formula & functional & remark & Ir-F distance in the transition state (breaking bond) [Å] & F-H distance in the transition state (forming bond) [Å] & magnitude of the transition state's imaginary frequency (rigid slab) [cm-1] & net Bader charge on the adsorbate in the transition state [e] & zero-point correction to the forward barrier [eV] \\
\hline
surface reaction IrF* + H* = Ir* + HF* on the (211) facet of Ir & rev-vdW-DF2 & the saddle is only one stage's, and another may be higher; DFT didn't follow the whole path & 2.11 & 1.25 & 1010 & -0.04 & -0.07 \\